Computed values

According to r2SCAN meta-GGA, hexagonal Cu2CaSi [P6_3/mmc, No. 194] has a volume of 17.7 Å³ per atom.
At the r2SCAN meta-GGA level, Fe7Pt6 [R-3m] shows a largest atomic moment of 3.01 μB, a magnetisation of 1.47 T, a size of the spin polarisation at Fermi level of 53 % and a lead of parallel spins over the best other order of 28 meV per magnetic atom.
According to r²SCAN+rVV10, orthorhombic SnPd2Sr2 [Fdd2, No. 43] has a density of 6.62 g/cm³, an energy above competing phases of -16 meV/atom, a cohesive energy of 4.03 eV/atom and a states at Fermi level of 0.09 per eV per atom.
At the r2SCAN meta-GGA level, the (110) surface of Fe2CoGa [F-43m] shows a surface energy of 1.95 J/m².
At the HSE06+D3 level, Mg2Te3O8 [C2/c] shows a volume of 14.0 Å³ per atom.
At the r2SCAN meta-GGA level, hexagonal SnNi7(0001) surface [P-6m2, No. 187] shows a surface energy of 1.65 J/m².
According to r2SCAN meta-GGA, a (0001) slab of hexagonal tricopper silicide (Cu3Si) [P6_3/mmc, No. 194] has an adsorption energy of whole CO2 in r2SCAN of -0.08 eV.
At the r²SCAN+D4 level, monoclinic AlAgP2S6 [C2, No. 5] shows a bulk modulus of 35 GPa.
According to r2SCAN meta-GGA, hexagonal Ta2Hf [P6_3/mmc, No. 194] has a bulk modulus of 163 GPa.
At the r2SCAN meta-GGA level, monoclinic Cu5Pd2 [C2/c, No. 15] shows a shear modulus of 48 GPa and a Young's modulus of 132 GPa.
At the HSE06 hybrid DFT level, orthorhombic Sc3BiS6 [Pnma, No. 62] shows a computed least direct gap of 2.29 eV.
At the r2SCAN meta-GGA level, tetragonal V2Ta [I4/mmm, No. 139] shows a net magnetic moment of 0.00 μB per atom.